DFT results

compound & space group & system & functional & remark & EA [eV] & lab value \\
\hline
rhombohedral AlBN$_2$(11$\bar{2}$0) surface & R3m, rhombohedral & 8.5 Å thick film & r2SCAN & - & 2.20 & - \\
monoclinic W$_3$MoS$_4$Te$_4$ & Cm, monoclinic & freestanding sheet, 1 layer thick & LDA & - & 4.02 & - \\
In4GaPSb4 & Cm & (010) surface, 8.9 Å film & r2SCAN & - & 3.77 & - \\
monoclinic Hf$_3$TiS$_6$Se$_2$ & Cm, monoclinic & freestanding sheet, 1 layer thick & r2SCAN+D3(BJ) & - & 5.48 & - \\
orthorhombic YPdAs(100) surface & Pnma, orthorhombic & 10.4 Å thick film & HSE06 & - & 2.27 & - \\
orthorhombic Ga$_5$PSb$_4$(100) surface & Imm2, orthorhombic & 6.3 Å thick film & sX-LDA & - & 4.80 & - \\
Cd3S2Te & P3m1 & (11-20) surface, 10.7 Å film & PBEsol & - & 4.28 & - \\
CoAlCl$_6$ & - & Ge$_{\mathrm{Co}}$ in a sheet, 1 out of 4 & PBEsol & doubtful & 5.75 & - \\
monoclinic LiSbS(100) surface & P2$_1$/m, monoclinic & 8.8 Å thick film & TASK & - & 3.53 & - \\
tetragonal MgZn$_3$O$_4$(100) surface & I4/mmm, tetragonal & 8.5 Å thick film & r2SCAN+D4 & - & 3.21 & - \\
monoclinic HfVSnS$_6$ & Cm, monoclinic & freestanding sheet, 1 layer thick & HSE06+D3(BJ) & - & 5.78 & - \\
rhombohedral SrNiH$_6$(11$\bar{2}$0) surface & R$\bar{3}$m, rhombohedral & 11.6 Å thick film & r2SCAN+rVV10 & - & 3.63 & - \\
cubic Rb$_2$ZrBr$_6$(111) surface & Fm$\bar{3}$m, cubic & 12.3 Å thick film & r2SCAN & - & 3.45 & - \\
monoclinic Na$_2$TlAs(010) surface & P2$_1$/m, monoclinic & 4.5 Å thick film & r2SCAN+D4 & - & 2.14 & - \\
orthorhombic Mn$_2$CrSrF$_8$(100) slab & #65 & t$_{film}$ = 10.5 Å & r2SCAN & not the ground state & 3.02 & - \\
orthorhombic K$_2$LiInAs$_2$(110) surface & Cmce, orthorhombic & 9.9 Å thick film & HSE12s & - & 2.48 & - \\
BaAl2S4 & I422 & (100) surface, 3.8 Å film & PBEsol+D3(BJ) & - & 2.81 & - \\
monoclinic RbAgO$_2$(100) surface & C2/c, monoclinic & 16.3 Å thick film & HSE06 & - & 3.98 & - \\
orthorhombic KSrBr$_3$(100) surface & Cmcm, orthorhombic & 8.8 Å thick film & PBEsol & - & 2.59 & - \\
Nb$_3$TeCl$_7$ & - & neutral V$_{\mathrm{Cl}}$ (site 3 of 3) in a sheet, cell size N$_{atoms}$ = 33 & LDA & doubtful & 5.00 & - \\
rhombohedral Rb$_4$SSe(11$\bar{2}$0) surface & R$\bar{3}$m, rhombohedral & 11.0 Å thick film & PBEsol+D3(BJ) & - & 1.71 & - \\
AgBSe2 & - & sheet & HSE06 & - & 3.71 & - \\
K3BiO4 & P-1 & (010) surface, 12.3 Å film & HSE06 & - & 3.13 & - \\
hexagonal LiBeAs(11$\bar{2}$0) surface & P6$_3$mc, hexagonal & 5.8 Å thick film & PBEsol & - & 4.00 & - \\
trigonal PbI$_2$ & P3m1, trigonal & freestanding sheet, 4 layers thick & MGGAC & - & 3.52 & - \\
tetragonal LiBaBi(100) surface & P4/nmm, tetragonal & 7.5 Å thick film & HSE06 & - & 2.13 & - \\
tetragonal Sr$_2$HfSnO$_6$(100) surface & I4/m, tetragonal & 11.4 Å thick film & PBEsol & - & 3.39 & - \\
Ga4BP4Sb & R3m & (11-20) surface, 7.6 Å film & HSE06 & - & 4.12 & - \\
Sc2Se3 & P21/m & (010) surface, 7.6 Å film & r2SCAN & - & 4.31 & - \\
tetragonal CdF$_2$(110) surface & P4$_2$/mnm, tetragonal & 18.1 Å thick film & r2SCAN+SOC & - & 5.23 & CdF2 (fluorite, Fm-3m): electron affinity 4 eV (single crystal, photoemission yield) \\
orthorhombic TeO$_2$(010) surface & Ima2, orthorhombic & 13.1 Å thick film & PBEsol & - & 4.33 & - \\
Ca5MgS6 & C2/m & (010) surface, 5.9 Å film & PBEsol & - & 2.43 & - \\